We ran DFT-r2SCAN on Ta at the Σ7 (321)[-111] symmetric tilt grain boundary in fcc Rh (substituting for Rh 1.9 Å from the boundary plane, one solute atom per 0.81 nm²) (remark: this method missed its lab check) and found that its solute segregation energy, referenced to a substitutional site in bulk Rh (negative values favour segregation) is -0.06 eV.
When Zr at the Rh/SiO2 coincidence phase boundary, (111) plane of Rh against the O-terminated (0001) plane of α-quartz SiO2 (solute on an Rh site 0.3 Å from the interface, one per 0.81 nm², 13:4 cell match, 13.9° rotation, SiO2 strain -1.5% and -1.5%) is calculated with DFT-r2SCAN (remark: not checked against measurements; an idealized interface, with no sites tried inside the SiO2), the solute segregation energy, referenced to a substitutional site in bulk Rh (negative values favour segregation) is -2.45 eV.
When interfacial Mo in the Rh(111)/two-layer graphene coincidence supercell (Rh-site substitution (most compressed site), one solute atom every 0.81 nm², 13:16 lattice match of surface cells, rotated 13.9°, graphene under -1.6% and -1.6% strain) is calculated with r2SCAN+rVV10 (remark: not checked against measurements; an idealized interface, with no sites tried inside the graphene), the solute segregation energy, referenced to a substitutional site in bulk Rh (negative values favour segregation) is -0.37 eV.